[r2SCAN+rVV10] AgO₅PRu [C2/c]: density = 5.81 g/cm³, energy above competing phases = 6 meV/atom, cohesive energy = 5.00 eV/atom
[r2SCAN] Hf2GeO2 [P-1]: density = 10.13 g/cm³, energy above competing phases = 53 meV/atom, cohesive energy = 6.96 eV/atom, states at Fermi level = 0.12 per eV per atom
[r2SCAN+U] molybdenum sesquioxide [P6₃22]: density = 6.78 g/cm³, energy above competing phases = 106 meV/atom
[r2SCAN+rVV10] SSeZn₂ [Pna2₁]: density = 4.81 g/cm³, energy above competing phases = 8 meV/atom, cohesive energy = 3.18 eV/atom
[r2SCAN] titanium mononitride: density = 5.42 g/cm³, cohesive energy = 6.68 eV/atom, states at Fermi level = 0.407 per eV per atom; vs lab value: density 5.39 g/cm³ (cubic, 298 K, from lattice constants), cohesive energy 305 kcal/mol
[r2SCAN+rVV10] Bi₂HfO₆Pd [R3̄m]: density = 9.17 g/cm³, energy above competing phases = 255 meV/atom, cohesive energy = 5.04 eV/atom, states at Fermi level = 0.35 per eV per atom
[r2SCAN] CaBe4CN2 [P4/mmm]: density = 2.98 g/cm³, energy above competing phases = 27 meV/atom, cohesive energy = 5.19 eV/atom
[r2SCAN] WCuSi2 [Cm]: density = 9.74 g/cm³, energy above competing phases = 31 meV/atom, cohesive energy = 5.50 eV/atom, states at Fermi level = 0.16 per eV per atom
[r2SCAN+rVV10] Fe₂S₂Se [P1]: density = 4.25 g/cm³, energy above competing phases = 117 meV/atom, cohesive energy = 4.13 eV/atom, states at Fermi level = 0.21 per eV per atom
[r2SCAN] Au₂InSi₃Sn₂ [P3̄m1]: density = 7.44 g/cm³, energy above competing phases = 116 meV/atom, cohesive energy = 3.72 eV/atom, states at Fermi level = 0.29 per eV per atom
[r2SCAN] AgGeSn₂Ta₂TiZn [I4]: density = 10.06 g/cm³, energy above competing phases = 103 meV/atom, cohesive energy = 4.58 eV/atom, states at Fermi level = 0.40 per eV per atom
[r2SCAN] Cr₃P₂Si [Pnma], no spin: density = 5.60 g/cm³, cohesive energy = 3.93 eV/atom, states at Fermi level = 0.786 per eV per atom
[r2SCAN+U] O₆Ru₃Ti [P1]: density = 7.12 g/cm³
[r2SCAN] AlCHf [P1̄]: density = 8.81 g/cm³, energy above competing phases = 57 meV/atom, cohesive energy = 6.54 eV/atom, states at Fermi level = 0.25 per eV per atom
[r2SCAN+rVV10] Hf₃P₄ [I4̄3d]: density = 9.21 g/cm³, energy above competing phases = 151 meV/atom, cohesive energy = 6.02 eV/atom, states at Fermi level = 0.10 per eV per atom
[r2SCAN+rVV10] CrNb₄S₈ [R3m]: density = 4.84 g/cm³, energy above competing phases = 32 meV/atom, cohesive energy = 5.57 eV/atom, states at Fermi level = 0.36 per eV per atom
[r2SCAN+rVV10] HfPZn [P3m1]: density = 8.82 g/cm³, energy above competing phases = 54 meV/atom, cohesive energy = 4.89 eV/atom, states at Fermi level = 0.27 per eV per atom
[r2SCAN] BLa₇ [P2₁/c]: density = 6.05 g/cm³, cohesive energy = 4.28 eV/atom
[r2SCAN] BiCa₂N₃Sr [I4̄2m]: density = 5.25 g/cm³, energy above competing phases = 126 meV/atom, cohesive energy = 3.97 eV/atom
[r2SCAN+rVV10] CoGeMoSe6 [P1]: density = 5.63 g/cm³, energy above competing phases = 47 meV/atom, cohesive energy = 3.90 eV/atom, states at Fermi level = 0.20 per eV per atom
[r2SCAN+U] Li₂NiO₂ [Cmc2₁]: density = 4.10 g/cm³, energy above competing phases = 72 meV/atom
[r2SCAN+U] F₇Fe₂ [Imma]: density = 3.29 g/cm³, energy above competing phases = 27 meV/atom
[r2SCAN+rVV10] BiGeO₅Sn [Pnn2]: density = 7.76 g/cm³, energy above competing phases = 107 meV/atom, cohesive energy = 4.68 eV/atom
[HSE06+D3] Cu₂OsTeTi₈ [P3m1]: density = 7.71 g/cm³, energy above competing phases = 132 meV/atom
[r2SCAN] AlBaNaO₆Te [F4̄3m]: density = 5.84 g/cm³, energy above competing phases = 117 meV/atom, cohesive energy = 4.81 eV/atom
[r2SCAN] Hf₂O₅Pd [P1̄]: density = 9.59 g/cm³, energy above competing phases = 53 meV/atom, cohesive energy = 6.82 eV/atom, states at Fermi level = 0.04 per eV per atom
[r2SCAN] Cu₄MgO₃ [Pmm2]: density = 6.36 g/cm³, energy above competing phases = 51 meV/atom, cohesive energy = 4.30 eV/atom, states at Fermi level = 0.11 per eV per atom
[r2SCAN+rVV10] RbS₃Tl [P2₁]: density = 4.28 g/cm³, energy above competing phases = 63 meV/atom, cohesive energy = 3.07 eV/atom
[r2SCAN+rVV10] Cu5AgP2 [P4/nmm]: density = 7.46 g/cm³, energy above competing phases = 36 meV/atom, cohesive energy = 3.92 eV/atom, states at Fermi level = 0.36 per eV per atom
[r2SCAN] Fe₄GeLu₂Si₂Sn [Amm2]: density = 8.21 g/cm³, cohesive energy = 4.76 eV/atom, states at Fermi level = 0.371 per eV per atom
[r2SCAN] CPt₃ [C2/m], no spin: density = 17.40 g/cm³, cohesive energy = 6.10 eV/atom, states at Fermi level = 0.787 per eV per atom
[r2SCAN] AlBe₄CoNi₄Rh₆ [P4/mmm]: density = 9.03 g/cm³, energy above competing phases = 42 meV/atom, cohesive energy = 5.10 eV/atom, states at Fermi level = 0.56 per eV per atom